Calculated properties

When trigonal BaZrPd2Sb2 (P-3m1, trigonal) is calculated with PET-OMAD-S (machine-learned potential), the V/N is 23.8 Å3/atom.
When a neutral Co vacancy (site 2 of 4) in trigonal TaNb3Co8 (P3m1, trigonal) (36-atom supercell, referenced to the pure elements) is calculated with PET-OMat-S (machine-learned potential), the formation energy E_f is 1.91 eV.
We ran r²SCAN on the (100) surface of Sc2MoSi2 (P4/mbm) (10.0 Å film) and found that its N(E) within ~0.2 eV of EF is 0.691 states/eV per atom.
When the (110) surface of Sc4Zr (I4/m) (15.2 Å film) is calculated with N12, the calculated energy gap is 0.00 eV.